Crystal; Symmetry; Case; Theory; Remark; Result
MgLaSc2Pd4; R-3m; (11-20) surface, 11.4 Å film; HSE03; doubtful: it includes the strain energy of another functional's geometry; surface energy γ 1.15 J/m2
(010)-oriented orthorhombic MoCoNi2Si5 surface; Imm2, No. 44; film thickness 3.8 Å; DFT (r2SCAN); -; surface energy γ 1.75 J/m2
orthorhombic Hf3AlN; Cmcm, No. 63; Pb on the Al site, on 1 of 6 sublattice sites; DFT-PBEsol; -; ΔE_sub 0.82 eV
monoclinic Ta2W3S5Se5; Cm, No. 8; neutral S-on-Se antisite defect (site 1 of 5), calculated in a cell of 30 atoms; HSE06+D3(BJ); -; DOS within ~0.4 eV of EF 0.160 states/eV per atom
CaSi3; I4/mmm; Ti substituting for Ca (17-fold site), 1 in 16; vdW-DF3-opt1; -; DOS within ~0.4 eV of EF 0.368 states/eV per atom
(001)-oriented pyrite-type LiO2 surface; -; film thickness 12.0 Å; r²SCAN+D4; -; WF 5.41 eV
triclinic Mg2Hg4S2Te3Se; P1, No. 1; -; PET-OMat-S+D3(BJ) (machine-learned potential); -; mean atomic volume 29.8 Å3/atom
(0001)-oriented rhombohedral Fe surface; R-3m, No. 166; film thickness 3.9 Å; DFT-PBEsol; -; "average nearest-neighbor distance 2.270 Å; film thickness t from the outermost nuclear positions 1.787 Å; shortest interatomic distance 2.270 Å"
cubic NbRuCo4; F-43m, No. 216; -; AM05; -; "DOS within ~0.4 eV of EF 1.349 states/eV per atom; spin polarization ratio near the Fermi energy -42.13 %; highest spin moment of any atom 1.431 μB"
triclinic In6Ga2P3As5; P1, No. 1; neutral Ga-on-P antisite defect (next to 2 Ga and 2 In), calculated in a cell of 32 atoms; r²SCAN+D4; doubtful: the moment doesn't fit the electron count, so bands are partly filled on this k-mesh; "total magnetic moment per cell 0.556 μB; highest spin moment of any atom 0.074 μB"
AuSnSb; R3; Zn substituting for Au (site 1 of 3), 1 in 12; DFT-PBEsol; -; ΔE_sub 0.27 eV
Y3Sc2; C2/c; (001) surface, 4.1 Å film; DFT (r2SCAN); -; "average nearest-neighbor distance 3.104 Å; film thickness t from the outermost nuclear positions 2.619 Å; shortest interatomic distance 3.044 Å"
(110)-oriented cubic Mn2FeGa surface; F-43m, No. 216; film thickness 6.0 Å; DFT (r2SCAN); doubtful; WF 4.49 eV
cubic IrSn2; Fm-3m, No. 225; Mg on the Sn site, on 1 of 16 sublattice sites; r²SCAN+SOC; -; DOS within ~0.4 eV of EF 0.434 states/eV per atom
monoclinic Ti2Co3IrPt2; C2/m, No. 12; -; DFT (r2SCAN); doubtful; E_form -0.56 eV/atom
(11-20)-oriented trigonal K2CuCoH6 surface; P-3m1, No. 164; film thickness 11.1 Å; DFT (r2SCAN); -; calculated band gap 1.17 eV